Calculated properties

Compound  Symmetry  System  Theory  Remark  Result
m-HfO₂  -  Va_O-Ba_Hf pair, on O bonded to 3 Hf at 2.08 Å on average, magnetization 0 μB per cell at charge 0 and 1 μB per cell at charge -1  HISS  such barriers missed their lab check, and real ones can be far lower  classical capture barrier from the configuration-coordinate curves (electron capture at charge 0) 0.01 eV; Marcus capture barrier (electron capture at charge 0) 0.01 eV
alpha-Al2O3  R-3c  In on Al's site, net spin 0 μB at charge 0 and 1 μB at charge -1  DFT-HSE06  one charge is never the lowest (negative U); from an extrapolated curve; such barriers missed their lab check, and real ones can be far lower  classical capture barrier from the configuration-coordinate curves (electron capture at charge 0) 0.12 eV; Marcus capture barrier (electron capture at charge 0) 0.13 eV
c-Si  -  Se_Si-Bi_Si pair, spin magnetic moments of 0 and 1 μB in charge states +1 and 0, respectively  DD-r2SCAN  it has rearranged away from the named sites; from an extrapolated curve; such barriers missed their lab check, and real ones can be far lower  classical capture barrier from the configuration-coordinate curves (electron capture at charge +1) 0.16 eV
alpha-quartz SiO2  P3221  Al on Si's site next to interstitial H, net spin 1 μB at charge -1 and 0 μB at charge -2  DFT-r2SCAN  one charge is never the lowest (negative U); the pair isn't bound at some charges; one vibration describes it poorly; such barriers missed their lab check, and real ones can be far lower  classical capture barrier from the configuration-coordinate curves (electron capture at charge -1) 0.30 eV; Marcus capture barrier (electron capture at charge -1) 0.06 eV; Marcus capture barrier (hole capture at charge -2) 0.69 eV